DFT results

We ran DFT-r2SCAN on the La₂Cu₃Ga(111) surface (space group #69) (top layer CuGa, then 2 La) and found that its surface energy γ is 0.95 J m-2.

We ran DFT-r2SCAN on the Zr₃Si(001) surface (space group #86) (top layer Zr, then Zr and ZrSi) and found that its surface energy γ is 1.98 J m-2.

When the In₃SbS₆(001) surface (space group #11) (top layer S, then In, S and In) is calculated with r2SCAN+rVV10, the surface energy γ is 0.47 J m-2.

When the (510) surface of Ni3Pd7 (space group C2/m) (ending in Ni3Pd7 over Ni3Pd7) is calculated with DFT-r2SCAN, the surface energy γ is 1.52 J m-2.